Calculated properties

Formula	Symmetry	Case	Functional	Remark	Result	experiment
wurtzite ZnTe	No. 186	-	DFT (PBEsol)	-	unit cell dimension a 4.271 angstrom; lattice constant c 7.026 angstrom	a = 4.31, c = 7.09 Å (hexagonal high-temperature form, high-temperature form, above 430 C)
MgZn5O6	No. 156	fluorine incorporated on the oxygen sublattice (F_O) (site 2 of 6), substituted fraction x = 1/18	optB86b-vdW	-	calculated largest energy gap near the Fermi level 0.700 eV; calculated energy separation between the highest filled and lowest empty states 0.000 eV	-
Sr4Hf3ZrO12	P4/m	-	DFT (r2SCAN)	-	CBM effective mass 0.66 m₀	-
Cd2TiSnO6	R3	-	DFT (PBEsol)	-	static dielectric constant 17.5	-
Zr2InC MAX phase	P63/mmc	(10-10) surface, 14.4 Å film	SevenNet-l3i5 (machine-learned potential)	-	surface energy σ 1.47 J m⁻²	-
Zr2SnSiO8	No. 119	-	DFT (PBE)	without LO-TO splitting	highest phonon wavenumber at q = 0 (without LO–TO splitting) 901 cm-1	-
zinc-blende GeC	No. 216	aluminum incorporated on the germanium sublattice (Al_Ge), substituted fraction x = 1/16	PBEsol+D3(BJ)	doubtful: it includes the strain energy of another functional's geometry	substitution energy 0.40 eV	-
Cd3HgS2Se2	Pmm2	Sb substituting for S (next to 2 Cd and 2 Hg), 1 in 8	DFT (PBEsol)	-	substitution energy 1.87 eV	-
PtSeTe	No. 156	(11-20) surface, d_slab = 7.9 Å	DFT (PBEsol)	doubtful: it includes the strain energy of another functional's geometry	surface energy σ 0.96 J m⁻²	-
CaCuP	No. 194	magnesium incorporated on the copper sublattice (Mg_Cu), substituted fraction x = 1/8	DFT (PBE)	-	substitution energy 1.02 eV	-
Ba2HfZrO6	No. 123	nitrogen incorporated on the oxygen sublattice (N_O) (next to 1 Hf and 1 Zr), N doping level: 8.33%	DFT (PBEsol)	-	unit cell dimension a 4.169 angstrom; lattice constant c 8.443 angstrom; doped-site bond distance d_avg, averaged over the 2 nearest neighbours 2.149 angstrom; relative variation of the volume per atom 0.996 %	-
AgAuCu3Al5	No. 8	-	DFT (PBE)	-	calculated density 6.735 g/cc; nearest-neighbor distance averaged over all atoms 2.511 angstrom; unit cell dimension a 12.37 angstrom; b-axis length 4.179 angstrom; lattice constant c 7.342 angstrom; interaxial angle β in the conventional cell 125.0 deg	-